Simulation summary

HfNbC (Cm) by DFT-PBEsol → mass density 10.64 g/cm3, mean nearest-neighbour distance 2.195 Å, lattice constant a 5.527 Å, b 9.426 Å, lattice parameter c 5.099 Å, conventional unit-cell parameter β 92.16 degrees
Ag2Zn4AlGaSe8 (Amm2) by hybrid DFT (HSE06) → mass density 5.219 g/cm3, mean nearest-neighbour distance 2.452 Å, lattice constant a 8.263 Å, b 8.261 Å, lattice parameter c 11.24 Å, mean bond length at the Al site for 4-fold coordination 2.396 Å
orthorhombic Co-Fe-In compound Co₂FeIn (Immm) by DFT (r2SCAN) → mass density 9.136 g/cm3, mean nearest-neighbour distance 2.572 Å, mean bond length at the In site for 8-fold coordination 2.573 Å
trigonal yttrium scandium silver sulfide Y₂ScAg₃S₆ (P31m) by hybrid DFT (HSE06) → mass density 4.512 g/cm3, mean nearest-neighbour distance 2.560 Å, lattice constant a 6.846 Å, lattice parameter c 6.699 Å, mean bond length at the Y site for 6-fold coordination 2.736 Å, mean bond length at the Sc site for 6-fold coordination 2.618 Å